Calculated properties

LuInV2O8 in I-4m2; HSE (remark: doubtful: the cell and its end members may not have kept one structure); excess enthalpy over a mechanical mixture of I41/amd LuVO4 and I41/amd InVO4 8.811 meV/atom